When tetragonal SrSnO3 (space group I4/mcm) is calculated with r²SCAN, the absorption edge at α = 10 μm⁻¹ is 4.137 eV, the spectral reflectance at 589 nm is 11.40 %, the RI at 589 nm is 2.019, the Im(ñ) at 589 nm is 0.000, the RI at 193 nm is 2.288 and the Im(ñ) at 193 nm is 0.325. We ran LDA on Sc5PtAu4 (space group P4/mmm) and found that its DOS within ~0.2 eV of EF is 0.788 states/eV per atom. When SrAl2S4 (space group I422) is calculated with HSE06, the ΔEf is -1.59 eV/atom. When LiNbO3-type ZnPbO3 is calculated with HSE06, the calculated energy band gap is 1.13 eV. When Sr3Ga3Ge2NbO14 (space group P321) is calculated with HSE06, the calculated energy band gap is 5.20 eV. We ran MEAM (force field) on CoCu11 (space group C2/m) (+3% (010) biaxial strain) and found that its mean atomic volume is 12.2 Å^3/atom. We ran HISS+SOC on hexagonal PtSn and found that its DOS within ~0.2 eV of EF is 0.285 states/eV per atom and its Fermi-surface average of vF is 12.96 10⁵ m/s. We ran HISS+SOC on Hf2ZnAl (space group Amm2) and found that its DOS within ~0.2 eV of EF is 0.458 states/eV per atom and its Fermi-surface average of vF is 6.192 10⁵ m/s. When Zn2Pb2As3P (space group C2) is calculated with N12, the mean atomic volume is 25.7 Å^3/atom. We ran WC on Sr6Al2O (space group Fm-3m) and found that its DOS within ~0.2 eV of EF is 1.238 states/eV per atom. We ran rVV10+U on FeCuO3 (space group R-3) (remark: doubtful) and found that its maximum local spin moment is 3.814 μB. We ran MACE-MPA-0 (machine-learned potential) on Ba2SrIn3Sn3H3 (space group R3) and found that its mean atomic volume is 25.8 Å^3/atom. We ran HISS on cubic perovskite KMnCl3 (-1% (111) biaxial strain) (remark: doubtful) and found that its mh* (harmonic average over directions) is 1.033 m0. When MgTi2O4 (space group Cmcm) (+3% (001) biaxial strain) is calculated with GFN1-xTB (tight binding), the DOS within ~0.4 eV of EF is 1.029 states/eV per atom, the ΔE vs. the undeformed cell is 11.17 meV/atom and the mean in-plane stress σ∥ (positive = tensile) is 6.380 GPa. We ran r²SCAN on CuSi (space group P63/mmc) and found that its mean atomic volume is 16.8 Å^3/atom. We ran LDA on La2CCl2 (space group P-3m1) and found that its mh* (harmonic average over directions) is 1.974 m0. When TiRh4Zn2Ge (space group P4/mmm) (P4/mmm ordering, 67% unlike pairs) is calculated with SevenNet-l3i5 (machine-learned potential), the relative energy taking the P4/mmm atomic ordering with 100% unlike-species pairs as zero is 10.61 meV/atom. When LiP3O8 (space group C2/m) is calculated with PBEsol (remark: doubtful), the electron band mass is 0.81 m0. We ran HSE06 on PtNi7 (space group P-6m2) (remark: doubtful: the cell isn't fully relaxed) and found that its ΔEf is -0.15 eV/atom. When Ag2BiSbO4 (space group C2) is calculated with LDA (remark: doubtful: it relaxed to a cell whose proportions differ from the given one's by over 8%), the ΔEf is -0.79 eV/atom. We ran PBEsol on Mg2CoCuN2 (space group Pmmm) and found that its net magnetization is 0.00 μ_B/atom. When CdPbO3 (space group R-3) (constrained to the CdSnO3 lattice) is calculated with GW (G0W0@r2SCAN), the calculated smallest direct gap is 1.180 eV. When LuPt2Al (space group Fm-3m) is calculated with PET-OMAD-S (machine-learned potential), the ΔEf is -1.00 eV/atom. When TiRu3Al5 (space group Imm2) (at 2.5 GPa) is calculated with PBEsol, the DOS within ~0.2 eV of EF is 0.433 states/eV per atom. When Zr2FeSi2 (space group C2/m) is calculated with LDA, the DOS within ~0.2 eV of EF is 0.566 states/eV per atom. When HgN2 (space group C2/m) is calculated with HSE06, the calculated smallest direct gap is 1.512 eV. We ran LDA on MgIrLi2 (space group P4/mmm) and found that its ΔEf is -0.06 eV/atom. We ran RPA@r2SCAN on GaAlNSb (space group P3m1) and found that its ΔEf is 0.03 eV/atom. When RbNiO6I (space group P312) (pressure: 6 GPa) is calculated with revTPSS, the mh* (harmonic average over directions) is 3.600 m0. When Ge6H22N2O6P2 (space group P21/c) is calculated with r2SCAN+D3(BJ), the mean atomic volume is 12.3 Å^3/atom. When alpha-WB (space group I41/amd) is calculated with AM05, the DOS within ~0.2 eV of EF is 0.294 states/eV per atom. When Sc4RuRh (space group I422) (pressure: 4 GPa) is calculated with HSE06, the bulk modulus is 116 GPa.